DFT results

Task: estimate the rev-vdW-DF2 result for Hf(NH2)Br adsorbed on the Hf/N termination of HfN(100) (remark: the program warned about an electronic state).
Answer: minimum bond length from adsorbed-species hafnium to surface nitrogen 2.07 Å, shortest hafnium-hafnium bond from adsorbate to surface 3.10 Å, minimum bond length from adsorbed-species bromine to surface hafnium 2.87 Å, minimum bond length from adsorbed-species nitrogen to surface hafnium 2.32 Å, hafnium–bromine bond length in the adsorbate 2.62 Å and hafnium–nitrogen bond length in the adsorbate 2.15 Å